DFT results

Q: What does GGA-PBEsol give for a P(Ge) center (site 1 of 5) in Sn₃Si₃CGe₅ in No. 8 (1/15 substitution)?
A: The substitution energy is -0.11 eV.

Task: estimate the WC result for Ge substituting for Ga in AgZnGa in P3m1 (1 in 9) (remark: doubtful: it includes the strain energy of another functional's geometry).
Answer: substitution energy 0.36 eV

Task: estimate the WC result for a Hf(Zn) center in Cu₂ZnGeTe₄ in No. 121 (1/4 substitution) (remark: doubtful: it includes the strain energy of another functional's geometry).
Answer: substitution energy 0.14 eV

Task: estimate the optPBE-vdW result for a Fe(Ru) center in SrRu₂GeP in No. 107 (1/10 substitution) (remark: doubtful: it includes the strain energy of another functional's geometry).
Answer: substitution energy 0.50 eV